Calculated properties

## clean ruthenium (0001) surface, tricarbonyl(1,3-cyclohexadiene)ruthenium adsorbed on a full inhibitor layer of aniline (bound by aniline → C6H6N* + ½ H2; 1.9 per nm²), less one molecule per cell,, supercell area of 1.57 nm²
r²SCAN+rVV10 results
closest-contact distance r_min from adsorbate Ru to surface Ru: 2.64 Å